Crystal; Space group; Functional; Remark; Alloy formation enthalpy from the Fm-3m parent compounds SrCl2 and BaCl2 [meV atom⁻¹]
ordered Ba0.25Sr0.75Cl2; Pm-3m, #221; r2SCAN50; doubtful: it includes the strain energy of another functional's geometry; 6.756